Ti8Pb3SiN4 [R-3m, #166] by BEEF-vdW => density of states N(E) averaged over approximately E_F ± 0.4 eV 0.697 states/eV per atom
Mo3Pt2Cu3 [P-4m2, #115], Ir-for-Pt substitution (next to 8 Cu and 4 Mo), 1 in 8 by DFT-PBEsol => density of states N(E) averaged over approximately E_F ± 0.4 eV 0.677 states/eV per atom
Zr3AlC [Cmcm, #63], neutral C vacancy, 30-atom cell by DFT-PBEsol => density of states N(E) averaged over approximately E_F ± 0.4 eV 0.792 states/eV per atom
Ca5Pt2 [P-1] by hybrid DFT (HSE06) => density of states N(E) averaged over approximately E_F ± 0.4 eV 0.442 states/eV per atom
hexagonal Sb2Te, In-for-Sb substitution (site 2 of 3), 1 in 24 by DFT (LDA) => density of states N(E) averaged over approximately E_F ± 0.4 eV 0.208 states/eV per atom
2H-TaSe2, Al-for-Ta substitution, 1 in 8 by rVV10 (remark: doubtful: the cells may differ in a second way, such as a distortion that only some of them made, so their differences needn't come from the stated change) => density of states N(E) averaged over approximately E_F ± 0.4 eV 0.597 states/eV per atom
Zr3TiWSi3 [P-6c2, #188], Hf-for-Ti substitution, 1 in 4 by hybrid DFT (HSE06) => density of states N(E) averaged over approximately E_F ± 0.4 eV 0.456 states/eV per atom
Hf3ZrRh2 [P4mm, #99], Nb-for-Zr substitution, 1 in 4 by r2SCAN+SOC => density of states N(E) averaged over approximately E_F ± 0.4 eV 0.678 states/eV per atom